Within HSE06 hybrid DFT, the neutral Hᵢ defect in NbW₆Mo₅ [Immm] (24-atom host supercell) is found to have an average DOS within approximately ±0.4 eV of the Fermi level of 0.344 states/eV per atom.
Within PET-MAD-S 1.6 (machine-learned potential), Zr₄IrPt [P4/mcc] (remark: without LO-TO splitting) is found to have a highest-frequency Γ mode without LO–TO splitting of 219 1/cm.